Computed values

At the WC level, the V₈Ru (101) surface (space group I4/mmm) (film thickness 5.6 Å) shows a density of states within about 0.2 eV of the Fermi energy of 1.419 states/eV per atom.

According to PBEsol, a (11-20) film of SrPtAs (about 11 Å thick (on the ordered crystal's own axes), with Ba for the outermost Sr) has a density of states within about 0.2 eV of the Fermi energy of 0.460 states/eV per atom.

According to vdW-DF-cx, the Hf₂Ti₄In₃ (100) surface (space group C2/m) (film thickness 20.7 Å) has a density of states within about 0.2 eV of the Fermi energy of 0.981 states/eV per atom.

According to PBEsol, a (100) film of SrPd4Si4 (about 8 Å thick (on the ordered crystal's own axes), with Cu for the outermost Pd) has a density of states within about 0.2 eV of the Fermi energy of 0.324 states/eV per atom.

At the r2SCAN level, MnFe2Ni3 (space group C2/m) shows a density of states within about 0.2 eV of the Fermi energy of 0.894 states/eV per atom, a spin polarization around the Fermi energy of -67.70 % and a highest spin moment of any atom of 3.619 μ_B.

At the HISS level, a film, in (110) orientation, of WRu₃Al₂ (film thickness ~8 Å, {110}-oriented with respect to the parent cubic axes, Ni in place of the outermost Al) shows a density of states within about 0.2 eV of the Fermi energy of 0.460 states/eV per atom.

According to AM05, Ag₄Zn₅Al (space group P4/mmm) has a density of states within about 0.2 eV of the Fermi energy of 0.268 states/eV per atom.

According to HSE06, the TiMoSi (001) surface (space group Pnma) (film thickness 16.1 Å) has a density of states within about 0.2 eV of the Fermi energy of 0.466 states/eV per atom.